| formula | space group | case | theory | remark | result |
|---|---|---|---|---|---|
| PaRu2In | Fm-3m, #225 | -1.6% biaxial strain in the (001) plane | PET-MAD-S 1.6 (machine-learned potential) | - | E_strained − E_unstrained 2.864 meV/atom; mean in-plane normal stress in the tension-positive convention -1.204 GPa |
| U2RhIn8 | P4/mmm, #123 | - | HISS | not the ground state | total magnetic moment per atom 0.54 μB per atom |
| HfS2I2 | P-1 | - | HSE06+D3 | - | computed direct band gap 2.434 eV |
| AsSe2 | C2/m, #12 | - | r2SCAN+D3(BJ) | - | cell volume per atom 25.4 Å3/atom |
| Cr3Rh13 | Amm2, #38 | at 16 GPa | mBEEF | - | total magnetic moment per atom 0.30 μB per atom |
| AgZn5 | P4/mmm | - | OFR2 | - | density of electronic states g(E) within roughly 0.2 eV on either side of the Fermi level 0.268 states/eV per atom |
| Na9PTe3 | Pm-3m, #221 | - | r²SCAN | - | isotropic shear modulus μ (Hill approximation) 14.52 GPa; E_Hill 35.82 GPa; C11 36.04 GPa; C12 15.61 GPa; C44 18.37 GPa |
| NaAg2AlF6 | Fm-3m, #225 | - | HSE06+BSE | - | lowest direct exciton binding energy 2.152 eV |